Simulation summary

With rev-vdW-DF2, we obtain for Ni(CH2CHCH2)_ads on nickel (111) a shortest bond from adsorbate Ni to surface Ni of 2.32 Å, a longest intra-adsorbate Ni-C bond length of 2.02 Å, a C-H bond length of the adsorbed species of 1.09 Å and a C–C bond length in the adsorbate of 1.41 Å.

Calculations on Ni(iPr-amd) adsorbed on Al/Ni-terminated NiAl(110) (iPr-amd: N,N'-diisopropylacetamidinate) with rev-vdW-DF2 yield a shortest bond from adsorbate Ni to surface Ni of 2.26 Å, a d_min(Ni–Al), adsorbate Ni to surface Al of 2.38 Å, a d_min(N–Al), adsorbate N to surface Al of 1.95 Å, a maximum C-C bond length within the adsorbate of 1.53 Å, a Ni-N bond length of the adsorbed species of 1.88 Å and a longest intra-adsorbate C-N bond length of 1.49 Å.